Simulation summary

crystal  symmetry  case  lab value  method  result
orthorhombic SF$_7$B  Pnma  -  -  r2SCAN+rVV10  G-modulus 8 GPa; modulus of elasticity in tension 21 GPa
HfTaC  P3m1  (01-11) surface  -  r2SCAN  γ$_{surf}$ 2.15 J/m²
beta-AgI  P63mc  -  band gap = 2.8 eV (wurtzite, 300 K)  HSE06  theoretical minimum vertical gap between the valence and conduction bands 2.53 eV
orthorhombic PdCuTe$_2$I  Pnma  -  -  r2SCAN  G-modulus 24 GPa; modulus of elasticity in tension 64 GPa
hexagonal TaC  P6$_3$/mmc  -  -  r2SCAN, intrinsic part, bands filled at 300 K  unconventional spin Hall conductivity (r²SCAN, spin polarisation along the spin flow) 3 ħ/e S/cm; spin-Hall conductivity (SHC) at the r²SCAN level -472 ħ/e S/cm
Cd2Nb2O7  Fd-3m  -  -  HSE06  ion-clamped dielectric constant 5.24; min ω$_{opt}$(Γ) -122 cm⁻¹; highest phonon frequency at Γ with the non-analytical term correction 906 cm⁻¹
LiGaO2  Pna21  -  -  r2SCAN  bulk modulus B 95 GPa
Zr4BeB3N2  R3m  -  -  r2SCAN  ρ 6.34 g cm⁻³; E$_{hull}$ (compound itself excluded from the hull) 53 meV/atom; cohesive energy of the solid 6.73 eV atom⁻¹; DOS at the Fermi level 0.29 per eV per atom
orthorhombic W$_2$TaSi$_6$  C222  -  -  r2SCAN  G-modulus 169 GPa; modulus of elasticity in tension 404 GPa
monoclinic GaAg$_2$RbCs$_2$S$_4$  P2$_1$/c  -  -  HSE06  theoretical minimum vertical gap between the valence and conduction bands 3.02 eV
rhombohedral Li$_2$SiC$_3$N$_6$  R$\bar{3}$c  -  -  r2SCANh  theoretical minimum vertical gap between the valence and conduction bands 4.67 eV; ρ 2.34 g cm⁻³; E$_{hull}$ (compound itself excluded from the hull) 124 meV/atom
monoclinic BPON$_2$  Cc  -  -  r2SCAN  heat of formation -1.20 eV atom⁻¹